Calculated properties

[HSEsol] YScCu2Ga2 [P-3m1, #164], under 3 GPa: theoretical band gap = 0.00 eV
[optB88-vdW] SrMgAg5 [I-4m2, #119], -1.5% strain applied along the [001] axis: theoretical band gap = 0.00 eV
[GLLB-SC] ZnTiN2 [I-42d, #122]: theoretical band gap = 3.20 eV
[HSE] YCd2PO6 [R-3, #148]: theoretical band gap = 3.67 eV
[HISS] CaMn2P2 [P-3m1, #164], +0.75% strain applied along the [0001] axis (remark: doubtful): theoretical band gap = 0.54 eV
[DD-RSH-CAM] Al4CO4 [Cmc2_1, #36], +1% strain applied along the [010] axis: theoretical band gap = 6.72 eV
[HSE] V5Pd [P4/mmm, #123]: theoretical band gap = 0.00 eV
[HSE] CaRhZn [Imma, #74]: theoretical band gap = 0.00 eV
[PBE0] BaInFeF6 [P3m1]: theoretical band gap = 3.41 eV
[LDA] AuCu4Ag [F-43m, #216], using the AuCu4In cell parameters: theoretical band gap = 0.00 eV
[HSE12] Al4N2PSb [Pm, #6], uniaxial strain ∥ [001]: +1.5%, transverse dimensions constant: theoretical band gap = 0.00 eV
[rev-vdW-DF2+SOC] ZrPtSSe3 [Pm], on the lattice of TiPtSSe3: theoretical band gap = 0.00 eV
[HSE] CsAuCdSe2 [Cmme], -1.5% biaxial strain in the (001) plane: theoretical band gap = 2.64 eV
[LDA] Mg4RhCu [I422, #97], under +2.25% shear between [110] and [001]: theoretical band gap = 0.00 eV
[r²SCAN] YSc2Cu3O6 [C2/m, #12]: theoretical band gap = 2.59 eV
[HISS] CdZn3S2Se2 [Pm, #6]: theoretical band gap = 2.94 eV